First-principles data

formula  system  method  result
Si(111):H (1 H per top Si)  etch step (*Si)GeH2F → *SiF + GeH2(g) (GeH2 leaving), 1.15 nm² surface cell  r²SCAN+rVV10  length of the new silicon–fluorine bond in the reaction product 1.62 Å
(101) surface of α-cristobalite SiO2 with 4.9 fluorine atoms per square nanometer  etch step (*O)3SiF + COF2(g) → (*O)2SiF2 + *OCOF (COF2 breaking the Si-O back bond), 1.63 nm² surface cell  r²SCAN+rVV10  length of the new silicon–fluorine bond in the reaction product 1.57 Å; length of the new oxygen–carbon bond in the reaction product 1.35 Å